DFT results

Ru2CoNi (space group P4/mmm, No. 123) by DFT-PBE (remark: doubtful) => average band velocity magnitude at EF 2.620 10⁵ m/s
L12 LaPb3 (space group Pm-3m) by DFT-PBE (remark: doubtful) => average band velocity magnitude at EF 4.969 10⁵ m/s
Mo2RhPt (space group Pmm2, No. 25), +1.6% (100) biaxial strain, out-of-plane dimension fixed by DFT-PBEsol (remark: doubtful) => average band velocity magnitude at EF 4.004 10⁵ m/s
HfN (space group P63/mmc, No. 194), +3.6% [0001] uniaxial strain, lateral dimensions fixed by revPBE (remark: doubtful) => average band velocity magnitude at EF 4.928 10⁵ m/s
AuZn3 (space group P-6m2, No. 187) by LAK (remark: doubtful) => average band velocity magnitude at EF 11.57 10⁵ m/s
NiMo2 (space group I4/mmm), on the lattice of TiMo2 by DFT-PBEsol (remark: doubtful) => average band velocity magnitude at EF 1.924 10⁵ m/s
L11 NiCu by revTPSS => average band velocity magnitude at EF 3.350 10⁵ m/s
AuAg2 (space group Fm-3m, No. 225) by DFT-PBEsol => average band velocity magnitude at EF 10.84 10⁵ m/s, stiffness matrix element C11 91.04 GPa, stiffness matrix element C12 98.94 GPa, stiffness matrix element C44 0.14 GPa
Y2TeSe (space group R-3m) by optB88-vdW (remark: doubtful) => average band velocity magnitude at EF 4.380 10⁵ m/s
EuGe2 (space group P6/mmm, No. 191), ε_biax = +3% in the (0001) plane by DFT (LDA) => average band velocity magnitude at EF 3.027 10⁵ m/s, maximum local spin moment 6.499 μ_B, elastic strain energy 17.85 meV per atom, average in-plane normal stress (+ tensile, − compressive) 4.405 GPa
Fe2PBr (space group R-3m, No. 166) by DFT-PBEsol => average band velocity magnitude at EF 1.440 10⁵ m/s, maximum local spin moment 0.996 μ_B
hcp Mg, under 1.5 GPa pressure by LDA (VWN) => average band velocity magnitude at EF 10.03 10⁵ m/s
B2 WMo by LDA (VWN) (remark: doubtful: the k-mesh, or the interpolation on it, may be too coarse) => average band velocity magnitude at EF 6.183 10⁵ m/s
NiAg2 (space group I4/mmm, No. 139) by revPBE => average band velocity magnitude at EF 4.154 10⁵ m/s
AgAs3 (space group Pm-3m, No. 221) by DFT (LDA) (remark: doubtful) => average band velocity magnitude at EF 6.437 10⁵ m/s
TaNbP2 (space group R-3m, No. 166), using the TaNbAs2 cell parameters by DFT-r2SCAN (remark: doubtful) => average band velocity magnitude at EF 5.305 10⁵ m/s
CeS (space group Fm-3m, No. 225) by DFT-PBE => average band velocity magnitude at EF 1.260 10⁵ m/s, polycrystalline shear modulus in the Voigt-Reuss-Hill approximation 49.56 GPa, Young's modulus (Voigt–Reuss–Hill average) 124.7 GPa, stiffness matrix element C11 229.4 GPa, stiffness matrix element C12 14.06 GPa, stiffness matrix element C44 27.72 GPa
CsCl-type AuLi (space group Pm-3m, No. 221) by DFT-PBEsol (remark: doubtful) => average band velocity magnitude at EF 11.09 10⁵ m/s
MgZnSe2 (space group P4/mmm, No. 123), [110], [001] shear strain component = +6.75% by DFT (LDA) => average band velocity magnitude at EF 3.596 10⁵ m/s
GaAlNAs (space group P3m1, No. 156), ε_biax = -2% in the (0001) plane by PBE+D3 => average band velocity magnitude at EF 3.770 10⁵ m/s, elastic strain energy 7.943 meV per atom, average in-plane normal stress (+ tensile, − compressive) -3.872 GPa
B11 TiAg (space group P4/nmm) by PW91 (remark: doubtful) => average band velocity magnitude at EF 2.669 10⁵ m/s
NiAs-type ZrTe by revPBE (remark: doubtful) => average band velocity magnitude at EF 3.111 10⁵ m/s
Ta2ZnSn (space group Pmmm, No. 47), +1.6% (001) biaxial strain, out-of-plane dimension fixed by DFT (LDA) (remark: doubtful) => average band velocity magnitude at EF 4.289 10⁵ m/s
1T-PtTe2 by DFT (LDA) (remark: doubtful) => average band velocity magnitude at EF 5.943 10⁵ m/s
InBi (space group P4/nmm, No. 129), uniaxial strain ε = -2.4% along [001] by r2SCAN+D3(BJ) => average band velocity magnitude at EF 6.933 10⁵ m/s
InSn (space group P63/mmc, No. 194) by WC (remark: doubtful) => average band velocity magnitude at EF 9.894 10⁵ m/s
L12 Cu3Ag, ε_biax = -1% in the (001) plane by TPSS (remark: doubtful) => average band velocity magnitude at EF 8.602 10⁵ m/s
AuCu3-type LaBi3 by PBE+D3 (remark: doubtful) => average band velocity magnitude at EF 8.423 10⁵ m/s
TiMoN2 (space group P-3m1, No. 164) by rev-vdW-DF2 => average band velocity magnitude at EF 3.645 10⁵ m/s
EuTe (space group Fm-3m, No. 225), uniaxial strain ε = -2% along [111] by DFT-PBEsol => average band velocity magnitude at EF 1.576 10⁵ m/s, maximum local spin moment 6.596 μ_B, elastic strain energy 1.850 meV per atom, σ_uniaxial (tensile > 0) -0.821 GPa [measured: unstrained EuTe (NaCl type, Fm-3m): ordered moment 6.94 μB (for Eu, extrapolated to 0 K)]
alpha-MnTe (space group P63/mmc, No. 194), -4.5% [0001] uniaxial strain, lateral dimensions fixed by DFT-PBE => average band velocity magnitude at EF 2.952 10⁵ m/s, maximum local spin moment 3.876 μ_B, elastic strain energy 11.55 meV per atom, σ_uniaxial (tensile > 0) -3.270 GPa [measured: unstrained MnTe (NiAs type, P63/mmc): ordered moment 5 μB (for Mn)]
MnFeAsCl (space group P3m1, No. 156), under 4 GPa pressure by DFT-PBEsol => average band velocity magnitude at EF 2.449 10⁵ m/s, maximum local spin moment 3.450 μ_B